DFT results

formula, symmetry, case, theory, surface energy [J m-2]
hexagonal ZrO, P-62m, (10-11) surface, r2SCAN meta-GGA, 1.68
ZrSb2, Pnnm, (010) surface, r2SCAN meta-GGA, 0.91
AlAuZn, "F-43m, no. 216", (331) facet, r2SCAN meta-GGA, 1.08
Sr4Zn3Al, Pmm2, (001) surface, r2SCAN meta-GGA, 0.39
Sc2SrTe4, "Pnma, no. 62", (001) facet, r2SCAN+rVV10, 0.68
Si4Y5, "Cmce, no. 64", (001) facet, r2SCAN meta-GGA, 1.14
Cu2Si, "P-62m, no. 189", (11-21) facet, r2SCAN meta-GGA, 0.86
GeO6SrTe, "P312, no. 149", (11-22) facet, r2SCAN meta-GGA, 1.03